DFT results

compound & case & method & remark & initial-state In 1s binding-energy shift (relative to its element's mean in the defect-free film) [eV] & initial-state In 1s binding-energy shift (relative to the same atom without the defect) [eV] \\
\hline
low-density a-InGaZnO$_4$ (ρ = 5.24 g/cm³) & In atom (bonded to 4 O; 2.68 Å from the defect) at an O vacancy holding two H (charge +2; as one H on metal and a hydroxyl; the missing O was bonded to 2 Ga and 1 Zn; nearest metals Ga at 1.9 Å, Ga at 1.9 Å, Zn at 2.6 Å, In at 3.6 Å and Ga at 3.8 Å) & r²SCAN & not checked against measurements; a learned potential made the glass; without the cell's charged background, about 0.2 eV higher per unit of positive charge; with the core hole its sign may differ & 0.51 & 0.19 \\